compound & space group & case & theory & result \\
\hline
tetragonal AlPt12Si3 & P4/mmm & - & HSE12 & near-Fermi-level density of states (DOS, window half-width ≈ 0.4 eV) 0.266 states/eV per atom \\
orthorhombic FeSr2BaO5 & Immm & antiferromagnetic order between adjacent (110) planes & PBEsol & near-Fermi-level density of states (DOS, window half-width ≈ 0.4 eV) 0.474 states/eV per atom; spin polarization P close to the Fermi level -3.06 %; highest spin magnetic moment among all atomic sites 2.401 μ_B; total energy with respect to the ferromagnetically initialised solution 180.2 meV per Fe atom \\